| formula | symmetry | system | functional | remark | DOS within ~0.4 eV of E_F [states/eV per atom] |
|---|---|---|---|---|---|
| MgRh2Ni | #119 | neutral vacant rhodium site (Vac_Rh) (site 2 of 2), 32-atom cell | r2SCAN+rVV10 | doubtful: the average over energy may be far from the value at the Fermi level itself, and can even change the other way | 1.004 |
| Nb5MoSi2 | #115 | - | EV93 | - | 0.926 |